Computed values

Q: What does HSE06 give for Gd3NbO7 (space group C2221) (at 5 GPa)?
A: The magnetic moment is 1.91 μB/atom.

Task: estimate the PBEsol result for CaH6LuNa (space group P-6, #174) (+0.8% biaxial strain in the (11-20) plane).
Answer: energy relative to the unstrained cell 0.343 meV/atom and mean in-plane stress, positive in tension 0.985 GPa